DFT results

## Sr3Ga4Ge4 [#12]
r²SCAN results
C11: 105 GPa
C12: 37.0 GPa
C13: 26.3 GPa
C22: 106 GPa
C23: 30.3 GPa
C33: 78.1 GPa

## C14H24N2O16S2 [#2]
r²SCAN+rVV10 results
volume per atom: 8.9 A^3/atom

## ZrAuSn2 [#123], 119Sn Mössbauer spectrum
r²SCAN results
isomer shift (IS) at the Sn site relative to CaSnO3 or SnO2: 2.20 mm/s
Sn Mössbauer ΔEQ: -1.68 mm/s
EFG tensor eigenvalue Vzz for Sn: 20.3 ×10²¹ V/m²
ηQ(Sn): 0.03

## KTlHgSnTe4 [#23]
r²SCAN+rVV10 results
E(VB) − E(VB−1): 0.07 eV

## ScNbPd2Sn2 [Pmn21]
r²SCAN results
E(VB) − E(VB−1): 0.00 eV

## Ag3Zr2F14 [#2]
r²SCAN shifted to the HSE06 gap results
RI at 589 nm (32° from the c axis): 1.59
refractive index at 589 nm in a direction 54° from the a axis: 1.80
refractive index n at 45° from [010] (λ = 589 nm): 2.14

## BiCrSbO6 [#102]
r²SCAN+U results
absolute value of the nuclear quadrupole coupling constant of chromium: 3.68 MHz
highest-frequency Cr NQR line: 2.08 MHz
EFG tensor eigenvalue Vzz for Sb: -6.82 ×10²¹ V/m²
ηQ(Sb): 0.08
absolute value of the nuclear quadrupole coupling constant of antimony: 89.6 MHz
highest-frequency Sb NQR line: 26.8 MHz

## Na6MnI2Br6 [#225]
r²SCAN+U+rVV10 shifted to the HSE06 gap results
n∞: 1.75
high-frequency relative permittivity: 3.05
index of refraction at 589 nm: 1.78
Abbe number (νd): 32
photon energy at which the direct absorption coefficient reaches 1 μm⁻¹: 5.30 eV
calculated absorption threshold measured from the band-gap energy: 0.52 eV

## AgZn4Al2 [R-3m]
r²SCAN results
EFG tensor eigenvalue Vzz for Ag: 4.20 ×10²¹ V/m²
ηQ(Ag): 0.00
EFG tensor eigenvalue Vzz for Al: 0.55 ×10²¹ V/m²
ηQ(Al): 0.00
absolute value of the nuclear quadrupole coupling constant of aluminum: 1.96 MHz
highest-frequency Al NQR line: 0.589 MHz

## LiLa4RhO8 [#65]
r²SCAN shifted to the HSE06 gap results
index of refraction along a at a wavelength of 589 nm: 2.31
refractive index at 589 nm for light polarized along b: 2.10
refractive index nc at 589 nm: 2.36

## MgSO3 (magnesium sulfite) [#14]
r²SCAN with spin–orbit coupling results
band gap Eg including spin-orbit coupling (r2SCAN): 5.34 eV

## Mg14CrAl [#187]
r²SCAN results
volume per atom: 21.5 A^3/atom